First-principles data

hybrid DFT (HSE06) gives the (1 1 0) face of ordered FeGa0.2Al0.8 (space group P4/mmm, #123) (t_film = 8.1 Å) a N(E) within ~0.2 eV of EF of 0.191 states/eV per atom, a spin polarization around the Fermi energy of 33.77 % and a maximum local spin moment of 2.922 μB.
DFT (PBEsol) gives the (001) surface of TbNiAl2 (space group Cmcm) (10.3 Å film) a N(E) within ~0.2 eV of EF of 2.368 states/eV per atom, a spin polarization around the Fermi energy of -66.72 % and a maximum local spin moment of 5.909 μB.
hybrid DFT (HSE06) gives a (100) surface slab of intermetallic Pt2AgZn2 (film thickness ~7 Å, plane indexed on the ordered lattice, Rh replacing the outermost Pt atoms) a N(E) within ~0.2 eV of EF of 0.356 states/eV per atom.
DFT (r2SCAN) predicts that intermetallic Co3PdNi2 (space group P-6m2, #187) has a N(E) within ~0.2 eV of EF of 0.946 states/eV per atom, a spin polarization around the Fermi energy of -70.86 % and a maximum local spin moment of 2.045 μB.